First-principles data

| Formula | Symmetry | Method | Remark | net magnetization [Bohr magnetons per atom] |
|---|---|---|---|---|
| Mg2Ti6Zn | I4/mmm | r²SCAN+rVV10 | the magnetic order is undecided | 0.04 |
| disilicon tritelluride | P6122 | HSE06 hybrid DFT | - | 0.00 |
| CsZrTiNbO7 | P-1 | r²SCANh | - | 0.00 |
| aluminum orthovanadate | C2/m | r2SCAN meta-GGA | - | 0.00 |
| AuSi3C4As | P3m1 | r2SCAN meta-GGA | - | 0.00 |
| orthorhombic scandium tungstate | - | r2SCAN meta-GGA | - | 0.00 |
| Os3B | R-3c | r2SCAN meta-GGA | - | 0.00 |
| Sc3SiB5 | R32 | r²SCAN+rVV10 | - | 0.00 |